We ran PBE+D3(BJ) on tetragonal Pb$_{2}$ZrGeO$_{6}$ (I4mm) (Amm2 configuration, 100% heteroatomic pairs) and found that its electron effective mass is 0.29 m_0.

We ran revPBE on monoclinic Pb$_{3}$ZrTi$_{2}$O$_{9}$ (Pm) ((001) in-plane biaxial strain of +1.5%) (remark: doubtful) and found that its electron effective mass is 1.02 m_0.

When trigonal GaAlAs$_{2}$ (P3m1) (at p = 2 GPa) is calculated with PBE, the electron effective mass is 0.07 m_0.

We ran GLLB-SC on Cs2SnCl6 (Fm-3m) (at 1 GPa) and found that its electron effective mass is 0.58 m_0.

When a two-dimensional structure of GeSb$_{2}$Se$_{2}$Te$_{2}$ (both in-plane lattice constants changed by +0.75%) is calculated with TPSS, the electron effective mass is 0.13 m_0.

We ran PBE on tetragonal Al$_{3}$As$_{2}$Sb (I-4m2) and found that its electron effective mass is 0.11 m_0.

We ran TPSS on a two-dimensional structure of InS and found that its electron effective mass is 0.26 m_0.

When monoclinic Zn$_{2}$GeSiN$_{4}$ (Pc) is calculated with PBEsol, the electron effective mass is 0.26 m_0.

When arsenopyrite-type RuSbS (uniaxial strain ε = -0.75% along [010]) is calculated with PBE (remark: doubtful), the electron effective mass is 0.62 m_0.

When TiSi2O6 (C222) (on the lattice of SnSi2O6) is calculated with PBEsol, the electron effective mass is 2.84 m_0.

When rhombohedral CdZn$_{7}$Te$_{8}$ (R3m) is calculated with PBE, the electron effective mass is 0.07 m_0.

When a two-dimensional structure of In$_{4}$Se$_{3}$S is calculated with r2SCAN, the electron effective mass is 0.21 m_0.

When monoclinic NaP$_{2}$SbSe$_{6}$ (C2) is calculated with PBE+D3(BJ) (remark: doubtful), the electron effective mass is 0.72 m_0.

When a two-dimensional structure of CdCl$_{2}$ is calculated with GLLB-SC, the electron effective mass is 0.55 m_0.

We ran LDA on WMoS2Te2 (Cm) (-0.75% biaxial strain in the (100) plane) (remark: doubtful) and found that its electron effective mass is 0.56 m_0.

We ran GLLB-SC on tetragonal Cs$_{2}$SrV$_{4}$O$_{12}$ (P4/mmm) (uniaxial strain ε = +3% along [001]) and found that its electron effective mass is 3.27 m_0.